non-crystalline In–Ga–Zn oxide with [In]:[Ga]:[Zn] = 5:1:3, In atom (neighbours O at 2.07, 2.07, 2.09 and 2.17 Å; nearest metal Zn at 3.00 Å; 1.93 Å from the defect) at an O vacancy (charge +1; the missing O was bonded to 4 In; nearest metals In at 1.9 Å, In at 2.1 Å, In at 2.1 Å, In at 2.5 Å and Zn at 3.2 Å); HSE06 on r²SCAN geometries (remark: a learned potential made the glass; the structure isn't a minimum in HSE06; it may ionize in a larger cell; this form is never the stable one in HSE06); site-projected s spin magnetisation (PAW sphere): 0.031 electrons; p-projected spin density integrated over the atomic PAW sphere: 0.025 electrons; n<sub>d</sub>↑ − n<sub>d</sub>↓ in the atom's PAW sphere: 0.008 electrons
a-In-Zn-O (cation ratio In:Zn = 1:5), In atom (neighbours O at 2.13, 2.13, 2.14 and 2.24 Å; nearest metal Zn at 2.81 Å; 2.28 Å from the defect) with the most spin in its sphere at an O vacancy holding one H (charge 0; as H on metal; the missing O was bonded to 2 In and 1 Zn; nearest metals In at 2.3 Å, Zn at 2.5 Å, Zn at 2.6 Å, In at 2.7 Å and In at 2.8 Å); HSE06 on r²SCAN geometries (remark: a learned potential made the glass; the structure isn't a minimum in HSE06; this form is never the stable one in HSE06); site-projected s spin magnetisation (PAW sphere): 0.095 electrons; p-projected spin density integrated over the atomic PAW sphere: 0.091 electrons; n<sub>d</sub>↑ − n<sub>d</sub>↓ in the atom's PAW sphere: 0.010 electrons
InGaZnO<sub>4</sub> with an amorphous structure, Zn atom (neighbours O at 1.86, 1.97, 2.01 and 2.06 Å; H at 1.85 Å; nearest metal Zn at 2.81 Å; 1.85 Å from the defect) at interstitial H (charge 0; as H on metal; nearest metals Zn at 1.9 Å, In at 2.7 Å, Ga at 2.9 Å, Ga at 3.2 Å and In at 3.2 Å); LAK on r²SCAN geometries (remark: a learned potential made the glass; the structure isn't a minimum in HSE06; this form is never the stable one in HSE06); site-projected s spin magnetisation (PAW sphere): -0.016 electrons; p-projected spin density integrated over the atomic PAW sphere: -0.003 electrons; n<sub>d</sub>↑ − n<sub>d</sub>↓ in the atom's PAW sphere: 0.070 electrons
non-crystalline In–Ga–Zn oxide with [In]:[Ga]:[Zn] = 2:1:3, O atom (neighbours Zn at 1.94 Å (which has 4 O), Zn at 1.98 Å (4 O), Zn at 1.98 Å (4 O), Zn at 2.07 Å (4 O); 2.52 Å from the defect) at interstitial H (charge 0; as H on metal; nearest metals Zn at 1.7 Å, Zn at 1.8 Å, Zn at 2.1 Å, Zn at 3.5 Å and Ga at 3.5 Å); HSE06 on r²SCAN geometries (remark: a learned potential made the glass; the structure isn't a minimum in HSE06; this form is never the stable one in HSE06); site-projected s spin magnetisation (PAW sphere): 0.003 electrons; p-projected spin density integrated over the atomic PAW sphere: 0.138 electrons
non-crystalline In–Ga–Zn oxide with [In]:[Ga]:[Zn] = 1:3:2, O atom (neighbours Zn at 1.86 Å (which has 2 O), Ga at 1.87 Å (5 O), Zn at 1.97 Å (4 O); 1.79 Å from the defect) at an O vacancy holding one H (charge 0; as H on metal; the missing O was bonded to 2 Ga and 1 Zn; nearest metals Zn at 1.4 Å, Ga at 1.9 Å, Ga at 2.3 Å, Zn at 3.1 Å and Zn at 3.7 Å); LAK on r²SCAN geometries (remark: a learned potential made the glass; this form is never the stable one in HSE06); site-projected s spin magnetisation (PAW sphere): 0.004 electrons; p-projected spin density integrated over the atomic PAW sphere: 0.073 electrons
a-Ga-Zn-O (cation ratio Ga:Zn = 1:5), Zn atom (neighbours O at 1.95, 1.95, 2.03 and 2.06 Å; nearest metal Ga at 2.72 Å; 4.51 Å from the defect) at interstitial H (charge 0; as H on metal; nearest metals Zn at 1.7 Å, Zn at 1.8 Å, Zn at 3.0 Å, Zn at 3.2 Å and Zn at 3.3 Å); LAK on r²SCAN geometries (remark: a learned potential made the glass; this form is never the stable one in HSE06); site-projected s spin magnetisation (PAW sphere): -0.001 electrons; p-projected spin density integrated over the atomic PAW sphere: -0.001 electrons; n<sub>d</sub>↑ − n<sub>d</sub>↓ in the atom's PAW sphere: 0.004 electrons
a-Ga-Zn-O (cation ratio Ga:Zn = 5:1), Zn atom (neighbours O at 1.89, 1.90 and 1.92 Å; H at 1.64 and 1.96 Å; nearest metal Zn at 2.90 Å; 1.64 Å from the defect) at an O vacancy holding two H (charge +1; as two H on metals; the missing O was bonded to 2 Ga and 2 Zn; nearest metals Ga at 2.0 Å, Zn at 2.0 Å, Zn at 2.3 Å, Ga at 2.4 Å and Ga at 3.3 Å); HSE06 on r²SCAN geometries (remark: a learned potential made the glass; this form is never the stable one in HSE06); site-projected s spin magnetisation (PAW sphere): -0.016 electrons; p-projected spin density integrated over the atomic PAW sphere: 0.007 electrons; n<sub>d</sub>↑ − n<sub>d</sub>↓ in the atom's PAW sphere: 0.105 electrons
a-Ga-Zn-O (cation ratio Ga:Zn = 1:1), Zn atom (neighbours O at 2.03, 2.03, 2.03 and 2.18 Å; H at 1.81 Å; nearest metal Ga at 3.03 Å; 1.81 Å from the defect) at interstitial H (charge 0; as H on metal; nearest metals Zn at 1.7 Å, Zn at 1.8 Å, Ga at 3.2 Å, Ga at 3.3 Å and Ga at 3.3 Å); LAK on r²SCAN geometries (remark: a learned potential made the glass; the structure isn't a minimum in HSE06; this form is never the stable one in HSE06); site-projected s spin magnetisation (PAW sphere): 0.002 electrons; p-projected spin density integrated over the atomic PAW sphere: 0.012 electrons; n<sub>d</sub>↑ − n<sub>d</sub>↓ in the atom's PAW sphere: 0.044 electrons
amorphous Ga-Zn oxide (Ga:Zn = 1:2), Ga atom (neighbours O at 1.81, 1.86, 1.88 and 1.91 Å; nearest metal Zn at 2.84 Å; 4.48 Å from the defect) at an O vacancy (charge +1; the missing O was bonded to 2 Ga and 1 Zn; nearest metals Ga at 1.7 Å, Zn at 1.9 Å, Zn at 2.5 Å, Ga at 3.2 Å and Zn at 3.6 Å); LAK on r²SCAN geometries (remark: a learned potential made the glass; this form is never the stable one in HSE06); site-projected s spin magnetisation (PAW sphere): 0.002 electrons; p-projected spin density integrated over the atomic PAW sphere: 0.002 electrons; n<sub>d</sub>↑ − n<sub>d</sub>↓ in the atom's PAW sphere: 0.001 electrons
non-crystalline In–Ga–Zn oxide with [In]:[Ga]:[Zn] = 3:1:1, Zn atom (neighbours O at 1.91, 1.94 and 2.04 Å; nearest metal In at 2.79 Å; 1.73 Å from the defect) at an O vacancy (charge +1; the missing O was bonded to 2 In and 2 Zn; nearest metals Zn at 1.7 Å, In at 2.1 Å, Zn at 2.3 Å, In at 2.4 Å and In at 3.8 Å); HSE06 on r²SCAN geometries (remark: a learned potential made the glass; it may ionize in a larger cell; this form is never the stable one in HSE06); site-projected s spin magnetisation (PAW sphere): 0.040 electrons; p-projected spin density integrated over the atomic PAW sphere: 0.047 electrons; n<sub>d</sub>↑ − n<sub>d</sub>↓ in the atom's PAW sphere: 0.012 electrons
non-crystalline In–Ga–Zn oxide with [In]:[Ga]:[Zn] = 3:1:2, In atom (neighbours O at 2.02, 2.05, 2.14, 2.25, 2.43 and 2.46 Å; nearest metal Ga at 3.09 Å; 3.33 Å from the defect) at interstitial H (charge 0; as H on metal; nearest metals Zn at 1.7 Å, Zn at 1.9 Å, Zn at 2.7 Å, In at 3.0 Å and Zn at 3.1 Å); LAK on r²SCAN geometries (remark: a learned potential made the glass; the structure isn't a minimum in HSE06; this form is never the stable one in HSE06); site-projected s spin magnetisation (PAW sphere): -0.001 electrons; p-projected spin density integrated over the atomic PAW sphere: -0.001 electrons; n<sub>d</sub>↑ − n<sub>d</sub>↓ in the atom's PAW sphere: 0.000 electrons
non-crystalline In–Ga–Zn oxide with [In]:[Ga]:[Zn] = 5:1:6, O atom (neighbours Zn at 1.91 Å (which has 3 O), Zn at 1.99 Å (4 O), Zn at 2.14 Å (4 O), In at 2.32 Å (6 O); 2.78 Å from the defect) at an O vacancy (charge +1; the missing O was bonded to 1 In and 2 Zn; nearest metals Zn at 1.9 Å, Zn at 1.9 Å, In at 2.3 Å, Zn at 2.8 Å and Zn at 3.1 Å); LAK on r²SCAN geometries (remark: a learned potential made the glass; it may ionize in a larger cell; this form is never the stable one in HSE06); site-projected s spin magnetisation (PAW sphere): 0.005 electrons; p-projected spin density integrated over the atomic PAW sphere: 0.050 electrons
amorphous In-Ga-Zn oxide (In:Ga:Zn = 1:4:1), Ga atom (neighbours O at 1.86, 1.95, 2.00, 2.05, 2.08 and 2.10 Å; nearest metal Zn at 2.82 Å; 4.76 Å from the defect) at an O vacancy (charge +1; the missing O was bonded to 1 In and 2 Ga; nearest metals Ga at 1.8 Å, Ga at 2.0 Å, In at 3.1 Å, Ga at 3.2 Å and Zn at 3.3 Å); LAK on r²SCAN geometries (remark: a learned potential made the glass; this form is never the stable one in HSE06); site-projected s spin magnetisation (PAW sphere): 0.004 electrons; p-projected spin density integrated over the atomic PAW sphere: 0.003 electrons; n<sub>d</sub>↑ − n<sub>d</sub>↓ in the atom's PAW sphere: 0.001 electrons
non-crystalline In–Ga–Zn oxide with [In]:[Ga]:[Zn] = 1:2:1, In atom (neighbours O at 2.09, 2.14, 2.17, 2.18, 2.20 and 2.27 Å; nearest metal Zn at 3.03 Å; 4.89 Å from the defect) at an O vacancy (charge +1; the missing O was bonded to 1 In, 1 Ga and 1 Zn; nearest metals In at 1.9 Å, Zn at 2.0 Å, Ga at 2.7 Å, Zn at 3.4 Å and Ga at 3.5 Å); HSE06 on r²SCAN geometries (remark: a learned potential made the glass; it may ionize in a larger cell; this form is never the stable one in HSE06); site-projected s spin magnetisation (PAW sphere): 0.003 electrons; p-projected spin density integrated over the atomic PAW sphere: 0.001 electrons; n<sub>d</sub>↑ − n<sub>d</sub>↓ in the atom's PAW sphere: 0.001 electrons
non-crystalline In–Ga–Zn oxide with [In]:[Ga]:[Zn] = 1:1:2, O atom (neighbours Ga at 1.87 Å (which has 4 O), Zn at 1.99 Å (4 O), In at 2.09 Å (4 O), Zn at 2.28 Å (5 O); 3.78 Å from the defect) at an O vacancy holding one H (charge 0; as H on metal; the missing O was bonded to 2 In and 2 Zn; nearest metals In at 1.9 Å, Zn at 2.0 Å, Zn at 2.2 Å, In at 2.7 Å and Zn at 3.5 Å); r2SCAN (remark: a learned potential made the glass; this form is never the stable one in HSE06); site-projected s spin magnetisation (PAW sphere): 0.004 electrons; p-projected spin density integrated over the atomic PAW sphere: 0.047 electrons
a-In-Ga-O (cation ratio In:Ga = 1:2), In atom (neighbours O at 2.08, 2.10, 2.11, 2.11 and 2.32 Å; nearest metal Ga at 3.02 Å; 2.17 Å from the defect) at an O vacancy (charge +1; the missing O was bonded to 4 In; nearest metals In at 2.2 Å, In at 2.3 Å, In at 2.3 Å, Ga at 3.3 Å and Ga at 3.6 Å); HSE06 on r²SCAN geometries (remark: a learned potential made the glass; it may ionize in a larger cell; this form is never the stable one in HSE06); site-projected s spin magnetisation (PAW sphere): 0.014 electrons; p-projected spin density integrated over the atomic PAW sphere: 0.003 electrons; n<sub>d</sub>↑ − n<sub>d</sub>↓ in the atom's PAW sphere: 0.001 electrons
a-In-Zn-O (cation ratio In:Zn = 1:3), Zn atom (neighbours O at 1.98, 2.04, 2.09 and 2.35 Å; nearest metal Zn at 2.76 Å; 1.94 Å from the defect) at an O vacancy (charge +1; the missing O was bonded to 1 In and 3 Zn; nearest metals Zn at 1.9 Å, Zn at 1.9 Å, Zn at 2.5 Å, In at 2.6 Å and In at 3.3 Å); r2SCAN (remark: a learned potential made the glass; it may ionize in a larger cell; this form is never the stable one in HSE06); site-projected s spin magnetisation (PAW sphere): 0.042 electrons; p-projected spin density integrated over the atomic PAW sphere: 0.029 electrons; n<sub>d</sub>↑ − n<sub>d</sub>↓ in the atom's PAW sphere: 0.002 electrons
a-Ga-Zn-O (cation ratio Ga:Zn = 2:1), Ga atom (neighbours O at 1.82, 1.82, 1.89 and 2.02 Å; nearest metal Zn at 2.84 Å; 4.64 Å from the defect) at an O vacancy holding one H (charge 0; as H on metal; the missing O was bonded to 2 Ga and 1 Zn; nearest metals Ga at 1.8 Å, Ga at 2.1 Å, Zn at 2.4 Å, Ga at 3.6 Å and Ga at 3.6 Å); HSE06 on r²SCAN geometries (remark: a learned potential made the glass; it may ionize in a larger cell; this form is never the stable one in HSE06); site-projected s spin magnetisation (PAW sphere): 0.009 electrons; p-projected spin density integrated over the atomic PAW sphere: 0.005 electrons; n<sub>d</sub>↑ − n<sub>d</sub>↓ in the atom's PAW sphere: 0.000 electrons
non-crystalline In–Ga–Zn oxide with [In]:[Ga]:[Zn] = 2:3:1, O atom (neighbours Ga at 1.84 Å (which has 5 O), Zn at 2.00 Å (5 O), In at 2.20 Å (5 O), In at 2.20 Å (6 O); 2.96 Å from the defect) at an O vacancy (charge +1; the missing O was bonded to 2 In and 2 Ga; nearest metals In at 2.0 Å, In at 2.4 Å, Ga at 2.4 Å, Ga at 2.7 Å and Zn at 3.1 Å); r2SCAN (remark: a learned potential made the glass; it may ionize in a larger cell; this form is never the stable one in HSE06); site-projected s spin magnetisation (PAW sphere): 0.006 electrons; p-projected spin density integrated over the atomic PAW sphere: 0.034 electrons
non-crystalline In–Ga–Zn oxide with [In]:[Ga]:[Zn] = 3:2:1, In atom (neighbours O at 2.06, 2.10, 2.13, 2.14 and 2.36 Å; nearest metal In at 3.35 Å; 5.59 Å from the defect) at an O vacancy holding one H (charge 0; as H on metal; the missing O was bonded to 1 In, 1 Ga and 1 Zn; nearest metals Ga at 1.9 Å, In at 2.0 Å, Zn at 2.3 Å, In at 2.8 Å and Ga at 3.0 Å); r2SCAN (remark: a learned potential made the glass; it may ionize in a larger cell; this form is never the stable one in HSE06); site-projected s spin magnetisation (PAW sphere): 0.004 electrons; p-projected spin density integrated over the atomic PAW sphere: 0.001 electrons; n<sub>d</sub>↑ − n<sub>d</sub>↓ in the atom's PAW sphere: 0.000 electrons
amorphous In-Ga-Zn oxide (In:Ga:Zn = 2:1:2), In atom (neighbours O at 2.09, 2.18, 2.20, 2.20 and 2.22 Å; nearest metal Zn at 3.05 Å; 4.85 Å from the defect) at an O vacancy (charge +1; the missing O was bonded to 2 In and 2 Zn; nearest metals Zn at 1.8 Å, Zn at 1.9 Å, In at 2.2 Å, In at 2.6 Å and Ga at 3.3 Å); HSE06 on r²SCAN geometries (remark: a learned potential made the glass; it may ionize in a larger cell; this form is never the stable one in HSE06); site-projected s spin magnetisation (PAW sphere): 0.003 electrons; p-projected spin density integrated over the atomic PAW sphere: 0.000 electrons; n<sub>d</sub>↑ − n<sub>d</sub>↓ in the atom's PAW sphere: 0.000 electrons
amorphous In-Ga-Zn oxide (In:Ga:Zn = 1:3:6), Zn atom (neighbours O at 1.95, 1.99, 2.09, 2.13 and 2.43 Å; nearest metal Zn at 2.95 Å; 2.4 Å from the defect) at interstitial H (charge 0; as H on metal; nearest metals Zn at 1.8 Å, Zn at 2.4 Å, Ga at 2.7 Å, Ga at 2.8 Å and In at 3.3 Å); r2SCAN (remark: a learned potential made the glass; the structure isn't a minimum in HSE06; this form is never the stable one in HSE06); site-projected s spin magnetisation (PAW sphere): -0.003 electrons; p-projected spin density integrated over the atomic PAW sphere: -0.002 electrons; n<sub>d</sub>↑ − n<sub>d</sub>↓ in the atom's PAW sphere: 0.005 electrons
non-crystalline In–Ga–Zn oxide with [In]:[Ga]:[Zn] = 1:1:4, In atom (neighbours O at 2.13, 2.22, 2.22 and 2.25 Å; H at 1.95 Å; nearest metal Zn at 3.15 Å; 1.95 Å from the defect) at an O vacancy holding one H (charge 0; as H on metal; the missing O was bonded to 2 In and 2 Zn; nearest metals In at 1.9 Å, In at 2.2 Å, Zn at 2.3 Å, Zn at 2.5 Å and In at 3.5 Å); LAK on r²SCAN geometries (remark: a learned potential made the glass; it may ionize in a larger cell; this form is never the stable one in HSE06); site-projected s spin magnetisation (PAW sphere): 0.033 electrons; p-projected spin density integrated over the atomic PAW sphere: 0.048 electrons; n<sub>d</sub>↑ − n<sub>d</sub>↓ in the atom's PAW sphere: 0.008 electrons
a-In-Zn-O (cation ratio In:Zn = 2:1), In atom (neighbours O at 2.07, 2.13, 2.15, 2.23 and 2.24 Å; nearest metal Zn at 3.03 Å; 2.29 Å from the defect) at an O vacancy (charge +1; the missing O was bonded to 3 In; nearest metals In at 1.8 Å, In at 2.3 Å, In at 3.4 Å, In at 3.6 Å and In at 3.7 Å); r2SCAN (remark: a learned potential made the glass; it may ionize in a larger cell; this form is never the stable one in HSE06); site-projected s spin magnetisation (PAW sphere): 0.022 electrons; p-projected spin density integrated over the atomic PAW sphere: 0.024 electrons; n<sub>d</sub>↑ − n<sub>d</sub>↓ in the atom's PAW sphere: 0.010 electrons
a-In-Ga-O (cation ratio In:Ga = 1:1), H atom (neighbours Ga at 1.58 Å (which has 3 O), In at 2.29 Å (5 O); nearest O at 2.75 and 2.84 Å) at an O vacancy holding one H (charge 0; as H on metal; the missing O was bonded to 2 In and 1 Ga; nearest metals Ga at 1.8 Å, In at 2.3 Å, In at 2.6 Å, In at 3.7 Å and In at 3.7 Å); HSE06 on r²SCAN geometries (remark: a learned potential made the glass; it may ionize in a larger cell; this form is never the stable one in HSE06); site-projected s spin magnetisation (PAW sphere): 0.003 electrons
amorphous In2O3, In atom (neighbours O at 2.05, 2.08, 2.12 and 2.33 Å; nearest metal In at 3.26 Å; 2.1 Å from the defect) with the most spin in its sphere at an O vacancy holding one H (charge 0; as H on metal; the missing O was bonded to 3 In; nearest metals In at 1.6 Å, In at 2.1 Å, In at 2.4 Å, In at 3.1 Å and In at 3.8 Å); HSE06 on r²SCAN geometries (remark: a learned potential made the glass; this form is never the stable one in HSE06); site-projected s spin magnetisation (PAW sphere): 0.062 electrons; p-projected spin density integrated over the atomic PAW sphere: 0.058 electrons; n<sub>d</sub>↑ − n<sub>d</sub>↓ in the atom's PAW sphere: 0.009 electrons
amorphous Ga2O3, Ga atom (neighbours O at 1.85, 1.85, 1.92, 1.93 and 2.14 Å; nearest metal Ga at 2.93 Å; 4.98 Å from the defect) at an O vacancy holding one H (charge 0; as H on metal; the missing O was bonded to 3 Ga; nearest metals Ga at 1.7 Å, Ga at 1.8 Å, Ga at 1.9 Å, Ga at 3.3 Å and Ga at 3.3 Å); HSE06 on r²SCAN geometries (remark: a learned potential made the glass; this form is never the stable one in HSE06); site-projected s spin magnetisation (PAW sphere): 0.003 electrons; p-projected spin density integrated over the atomic PAW sphere: 0.002 electrons; n<sub>d</sub>↑ − n<sub>d</sub>↓ in the atom's PAW sphere: 0.001 electrons
non-crystalline In–Ga–Zn oxide with [In]:[Ga]:[Zn] = 10:1:1, Zn atom (neighbours O at 1.95, 1.98, 2.00 and 2.08 Å; H at 1.75 Å; nearest metal In at 3.07 Å; 1.75 Å from the defect) at interstitial H (charge 0; as H on metal; nearest metals Zn at 1.7 Å, In at 2.2 Å, In at 2.8 Å, In at 3.0 Å and Ga at 3.2 Å); r2SCAN (remark: a learned potential made the glass; the structure isn't a minimum in HSE06; this form is never the stable one in HSE06); site-projected s spin magnetisation (PAW sphere): -0.008 electrons; p-projected spin density integrated over the atomic PAW sphere: 0.001 electrons; n<sub>d</sub>↑ − n<sub>d</sub>↓ in the atom's PAW sphere: 0.076 electrons
amorphous In-Ga oxide (In:Ga = 2:1), In atom (neighbours O at 2.09, 2.12, 2.16, 2.23 and 2.24 Å; nearest metal Ga at 3.16 Å; 4.3 Å from the defect) at an O vacancy (charge +1; the missing O was bonded to 1 In and 2 Ga; nearest metals Ga at 1.8 Å, Ga at 2.1 Å, In at 2.3 Å, In at 3.1 Å and In at 3.5 Å); r2SCAN (remark: a learned potential made the glass; it may ionize in a larger cell; this form is never the stable one in HSE06); site-projected s spin magnetisation (PAW sphere): 0.004 electrons; p-projected spin density integrated over the atomic PAW sphere: 0.000 electrons; n<sub>d</sub>↑ − n<sub>d</sub>↓ in the atom's PAW sphere: 0.000 electrons